DFT results

crystal; functional; remark; result
amorphous Si62La38 oxide; r²SCAN+rVV10; a learned potential made the glass; "harmonic heat capacity (100 K) 0.205 J/(g K); harmonic heat capacity (150 K) 0.298 J/(g K); harmonic heat capacity (200 K) 0.371 J/(g K); harmonic heat capacity (250 K) 0.429 J/(g K); harmonic heat capacity (300 K) 0.476 J/(g K); harmonic heat capacity (400 K) 0.544 J/(g K)"
GeAsSe glass (atomic ratio Ge:As:Se = 38:21:41); r²SCAN+rVV10; a learned potential made the glass; "harmonic heat capacity (500 K) 0.323 J/(g K); harmonic heat capacity (600 K) 0.325 J/(g K)"
CuZrZnSi glass (atomic ratio Cu:Zr:Zn:Si = 31:27:26:16); r2SCAN; "a learned potential made the glass; some cells are partly ordered"; "harmonic heat capacity (500 K) 0.369 J/(g K); harmonic heat capacity (600 K) 0.372 J/(g K)"
amorphous Fe61B20P19; r2SCAN; a learned potential made the glass; "harmonic heat capacity (500 K) 0.551 J/(g K); harmonic heat capacity (600 K) 0.562 J/(g K)"
Hf–Al–Si–O glass (13.8 at.% Hf, 12 at.% Al, 9.5 at.% Si and 64.7 at.% O); r²SCAN+rVV10; a learned potential made the glass; "harmonic heat capacity (100 K) 0.150 J/(g K); harmonic heat capacity (150 K) 0.236 J/(g K); harmonic heat capacity (200 K) 0.308 J/(g K); harmonic heat capacity (250 K) 0.365 J/(g K); harmonic heat capacity (300 K) 0.411 J/(g K); harmonic heat capacity (400 K) 0.474 J/(g K)"
GeSe glass (atomic ratio Ge:Se = 16:84); r²SCAN+rVV10; a learned potential made the glass; "harmonic heat capacity (500 K) 0.314 J/(g K); harmonic heat capacity (600 K) 0.316 J/(g K)"
Al–Si–O glass (30.8 at.% Al, 7.7 at.% Si and 61.5 at.% O); r²SCAN+rVV10; a learned potential made the glass; "harmonic heat capacity (500 K) 1.01 J/(g K); harmonic heat capacity (600 K) 1.06 J/(g K)"
Al–Y–Hf–Zr–O glass (18.6 at.% Al, 9.1 at.% Y, 6.8 at.% Hf, 3.4 at.% Zr and 62 at.% O); r²SCAN+rVV10; a learned potential made the glass; "harmonic heat capacity (500 K) 0.566 J/(g K); harmonic heat capacity (600 K) 0.590 J/(g K)"
BN:H glass (63 at.% B, 7 at.% N and 30 at.% H, 1.746 g/cc); r²SCAN+rVV10; a learned potential made the glass; "harmonic heat capacity (500 K) 1.94 J/(g K); harmonic heat capacity (600 K) 2.16 J/(g K)"
In–Zn–Sn–O glass (18 at.% In, 16.3 at.% Zn, 7.5 at.% Sn and 58.2 at.% O); r²SCAN+rVV10; a learned potential made the glass; "harmonic heat capacity (100 K) 0.183 J/(g K); harmonic heat capacity (150 K) 0.264 J/(g K); harmonic heat capacity (200 K) 0.324 J/(g K); harmonic heat capacity (250 K) 0.368 J/(g K); harmonic heat capacity (300 K) 0.399 J/(g K); harmonic heat capacity (400 K) 0.438 J/(g K)"
Y–Zr–Lu–Ti–O glass (19 at.% Y, 10.8 at.% Zr, 4.5 at.% Lu, 3 at.% Ti and 62.8 at.% O); r²SCAN+rVV10; a learned potential made the glass; "harmonic heat capacity (100 K) 0.175 J/(g K); harmonic heat capacity (150 K) 0.269 J/(g K); harmonic heat capacity (200 K) 0.339 J/(g K); harmonic heat capacity (250 K) 0.389 J/(g K); harmonic heat capacity (300 K) 0.424 J/(g K); harmonic heat capacity (400 K) 0.467 J/(g K)"
GeTe glass (atomic ratio Ge:Te = 37:63); r²SCAN+rVV10; a learned potential made the glass; "harmonic heat capacity (500 K) 0.230 J/(g K); harmonic heat capacity (600 K) 0.231 J/(g K)"
BCN glass (atomic ratio B:C:N = 62:9:29, 3.236 g/cc); r²SCAN+rVV10; "a learned potential made the glass; the glass is under strong stress"; "harmonic heat capacity (500 K) 1.37 J/(g K); harmonic heat capacity (600 K) 1.54 J/(g K)"
Ge–Zr–Nb–Si–O glass (14.2 at.% Ge, 10 at.% Zr, 5.8 at.% Nb, 2.3 at.% Si and 67.6 at.% O); r²SCAN+rVV10; a learned potential made the glass; "harmonic heat capacity (100 K) 0.201 J/(g K); harmonic heat capacity (150 K) 0.303 J/(g K); harmonic heat capacity (200 K) 0.383 J/(g K); harmonic heat capacity (250 K) 0.444 J/(g K); harmonic heat capacity (300 K) 0.491 J/(g K); harmonic heat capacity (400 K) 0.555 J/(g K)"
Pb–Bi–Ba–O glass (23.3 at.% Pb, 14 at.% Bi, 9.3 at.% Ba and 53.5 at.% O); r²SCAN+rVV10; a learned potential made the glass; "harmonic heat capacity (500 K) 0.240 J/(g K); harmonic heat capacity (600 K) 0.244 J/(g K)"
amorphous Hf52Sr19Si18Zr11 oxide; r²SCAN+rVV10; a learned potential made the glass; "harmonic heat capacity (100 K) 0.147 J/(g K); harmonic heat capacity (150 K) 0.215 J/(g K); harmonic heat capacity (200 K) 0.267 J/(g K); harmonic heat capacity (250 K) 0.307 J/(g K); harmonic heat capacity (300 K) 0.337 J/(g K); harmonic heat capacity (400 K) 0.377 J/(g K)"